First-principles data

Task: estimate the HSE06@PBE result for monoclinic ordered Hf0.5Zr0.5O2 (space group Pc) (uniaxial [010] strain of +0.8%).
Answer: calculated E_gap 6.05 eV

Q: What does DFT (PBE) give for tetragonal RuNiAl2 (space group P4/mmm)?
A: The electronic density of states near the Fermi level (within about 0.2 eV) is 0.345 states/eV per atom and the ⟨v_F⟩ is 5.331 10⁵ m/s.